Simulation summary

Q: What does PBEsol on HSE06 geometries give for a pair made of a Ca-on-Al substitution and a S-on-N substitution in aluminum nitride (charge +1, spin 1/2, about Cs symmetry, nucleus: Al with 4 N at 1.87 to 1.90 Å, 4.51 Å from the atom with the most spin, mean of 2 alike)?
A: The ²⁷Al CQ is -2.77 MHz and the Voronoi spin population of the atom is 0.005 electrons.